Calculated properties

Crystal; Case; Method; Remark; Result
gaseous Fe(CO)4(PMe3); name: tetracarbonyl(trimethylphosphine)iron; binary-encounter-Bethe (BEB) theory on G0W0 levels//ωB97X-D3(BJ); not checked against measurements; "Maxwellian EII rate coefficient at kT_e = 2 eV 8.8e-16 m³/s; Maxwellian EII rate coefficient at kT_e = 3 eV 5.6e-15 m³/s; Maxwellian EII rate coefficient at kT_e = 5 eV 3.4e-14 m³/s; Maxwellian EII rate coefficient at kT_e = 10 eV 1.8e-13 m³/s"
gaseous In(OEt)3; name: triethoxoindium; binary-encounter-Bethe (BEB) theory on G0W0 levels//ωB97X-D3(BJ); not checked against measurements; "Maxwellian EII rate coefficient at kT_e = 2 eV 5.3e-16 m³/s; Maxwellian EII rate coefficient at kT_e = 3 eV 4.6e-15 m³/s; Maxwellian EII rate coefficient at kT_e = 5 eV 3.2e-14 m³/s; Maxwellian EII rate coefficient at kT_e = 10 eV 1.8e-13 m³/s"
gaseous HfHF; name: fluorohydridohafnium; binary-encounter-Bethe (BEB) theory on G0W0 levels//ωB97X-D3(BJ); "not checked against measurements; spin-contaminated"; "Maxwellian EII rate coefficient at kT_e = 2 eV 1e-15 m³/s; Maxwellian EII rate coefficient at kT_e = 3 eV 4.8e-15 m³/s; Maxwellian EII rate coefficient at kT_e = 5 eV 2e-14 m³/s; Maxwellian EII rate coefficient at kT_e = 10 eV 7.1e-14 m³/s"
gaseous SnMe3(NCO); name: (isocyanato)trimethyltin; binary-encounter-Bethe (BEB) theory on G0W0 levels//ωB97X-D3(BJ); not checked against measurements; "Maxwellian EII rate coefficient at kT_e = 2 eV 3.3e-16 m³/s; Maxwellian EII rate coefficient at kT_e = 3 eV 3e-15 m³/s; Maxwellian EII rate coefficient at kT_e = 5 eV 2.1e-14 m³/s; Maxwellian EII rate coefficient at kT_e = 10 eV 1.2e-13 m³/s"
gaseous Bi(OH); name: hydroxobismuth; binary-encounter-Bethe (BEB) theory on G0W0 levels//ωB97X-D3(BJ); not checked against measurements; "Maxwellian EII rate coefficient at kT_e = 2 eV 6.5e-16 m³/s; Maxwellian EII rate coefficient at kT_e = 3 eV 3.6e-15 m³/s; Maxwellian EII rate coefficient at kT_e = 5 eV 1.7e-14 m³/s; Maxwellian EII rate coefficient at kT_e = 10 eV 6.6e-14 m³/s"
gaseous YBr2(NH2); name: amidodibromoyttrium; binary-encounter-Bethe (BEB) theory on G0W0 levels//ωB97X-D3(BJ); not checked against measurements; "Maxwellian EII rate coefficient at kT_e = 2 eV 6.3e-16 m³/s; Maxwellian EII rate coefficient at kT_e = 3 eV 5e-15 m³/s; Maxwellian EII rate coefficient at kT_e = 5 eV 3e-14 m³/s; Maxwellian EII rate coefficient at kT_e = 10 eV 1.4e-13 m³/s"
gaseous Sn(NH2)4; name: tetraamidotin; binary-encounter-Bethe (BEB) theory on G0W0 levels//ωB97X-D3(BJ); not checked against measurements; "Maxwellian EII rate coefficient at kT_e = 2 eV 4.9e-16 m³/s; Maxwellian EII rate coefficient at kT_e = 3 eV 3.7e-15 m³/s; Maxwellian EII rate coefficient at kT_e = 5 eV 2.2e-14 m³/s; Maxwellian EII rate coefficient at kT_e = 10 eV 1.1e-13 m³/s"
gaseous Au(CO); name: carbonylgold; binary-encounter-Bethe (BEB) theory on G0W0 levels//ωB97X-D3(BJ); not checked against measurements; "Maxwellian EII rate coefficient at kT_e = 2 eV 4.8e-16 m³/s; Maxwellian EII rate coefficient at kT_e = 3 eV 3e-15 m³/s; Maxwellian EII rate coefficient at kT_e = 5 eV 1.6e-14 m³/s; Maxwellian EII rate coefficient at kT_e = 10 eV 7.3e-14 m³/s"
gaseous Sc(SH)2; name: bis(sulfanyl)scandium; binary-encounter-Bethe (BEB) theory on G0W0 levels//ωB97X-D3(BJ); not checked against measurements; "Maxwellian EII rate coefficient at kT_e = 2 eV 9.6e-16 m³/s; Maxwellian EII rate coefficient at kT_e = 3 eV 5.9e-15 m³/s; Maxwellian EII rate coefficient at kT_e = 5 eV 3e-14 m³/s; Maxwellian EII rate coefficient at kT_e = 10 eV 1.2e-13 m³/s"
gaseous Ag(MeCp); name: (methylcyclopentadienyl)silver; binary-encounter-Bethe (BEB) theory on G0W0 levels//ωB97X-D3(BJ); not checked against measurements; "Maxwellian EII rate coefficient at kT_e = 2 eV 1.6e-15 m³/s; Maxwellian EII rate coefficient at kT_e = 3 eV 8.8e-15 m³/s; Maxwellian EII rate coefficient at kT_e = 5 eV 4.2e-14 m³/s; Maxwellian EII rate coefficient at kT_e = 10 eV 1.8e-13 m³/s"
gaseous GaMe2(CH2tBu); name: dimethyl(neopentyl)gallium; binary-encounter-Bethe (BEB) theory on G0W0 levels//ωB97X-D3(BJ); not checked against measurements; "Maxwellian EII rate coefficient at kT_e = 2 eV 5.5e-16 m³/s; Maxwellian EII rate coefficient at kT_e = 3 eV 4.7e-15 m³/s; Maxwellian EII rate coefficient at kT_e = 5 eV 3.2e-14 m³/s; Maxwellian EII rate coefficient at kT_e = 10 eV 1.7e-13 m³/s"
gaseous Cr(CO)2; name: dicarbonylchromium; binary-encounter-Bethe (BEB) theory on G0W0 levels//ωB97X-D3(BJ); "not checked against measurements; spin-contaminated"; "Maxwellian EII rate coefficient at kT_e = 2 eV 1.2e-15 m³/s; Maxwellian EII rate coefficient at kT_e = 3 eV 5.3e-15 m³/s; Maxwellian EII rate coefficient at kT_e = 5 eV 2.2e-14 m³/s; Maxwellian EII rate coefficient at kT_e = 10 eV 8.6e-14 m³/s"
gaseous InBr3(C2H4); name: tribromo(ethylene)indium; binary-encounter-Bethe (BEB) theory on Hartree-Fock orbitals with an ωB97M-V threshold; not checked against measurements; "Maxwellian EII rate coefficient at kT_e = 2 eV 5.6e-16 m³/s; Maxwellian EII rate coefficient at kT_e = 3 eV 4.8e-15 m³/s"
gaseous ZnCl2(py); name: dichloro(pyridine)zinc; binary-encounter-Bethe (BEB) theory on G0W0 levels//ωB97X-D3(BJ); not checked against measurements; "Maxwellian EII rate coefficient at kT_e = 2 eV 4.9e-16 m³/s; Maxwellian EII rate coefficient at kT_e = 3 eV 4.3e-15 m³/s; Maxwellian EII rate coefficient at kT_e = 5 eV 2.8e-14 m³/s; Maxwellian EII rate coefficient at kT_e = 10 eV 1.5e-13 m³/s"
gaseous RhCp(OH2); name: aqua(cyclopentadienyl)rhodium; binary-encounter-Bethe (BEB) theory on G0W0 levels//ωB97X-D3(BJ); not checked against measurements; "Maxwellian EII rate coefficient at kT_e = 2 eV 2.8e-15 m³/s; Maxwellian EII rate coefficient at kT_e = 3 eV 1.3e-14 m³/s; Maxwellian EII rate coefficient at kT_e = 5 eV 5.5e-14 m³/s; Maxwellian EII rate coefficient at kT_e = 10 eV 2.1e-13 m³/s"
gaseous MoH2Cl3; name: trichlorodihydridomolybdenum; binary-encounter-Bethe (BEB) theory on G0W0 levels//ωB97X-D3(BJ); not checked against measurements; "Maxwellian EII rate coefficient at kT_e = 2 eV 3.7e-16 m³/s; Maxwellian EII rate coefficient at kT_e = 3 eV 3.3e-15 m³/s; Maxwellian EII rate coefficient at kT_e = 5 eV 2.3e-14 m³/s; Maxwellian EII rate coefficient at kT_e = 10 eV 1.2e-13 m³/s"